Simulation summary

[MS0] Kr (P63/mmc, no. 194), at a pressure of 8 GPa (remark: doubtful: it includes the strain energy of another functional's geometry): enthalpy difference with respect to fcc = -0.12 meV per atom
[r²SCAN+rVV10] Xe (R-3m, no. 166), at a pressure of 4 GPa: enthalpy difference with respect to fcc = -0.14 meV per atom